Computed values

crystal	symmetry	observed	functional	calculated Eg [eV]
ZnTe	No. 181	ZnTe (phase not stated): band gap = 2.26 eV (300 K, direct; zincblende and wurtzite not distinguished)	HSE06	1.27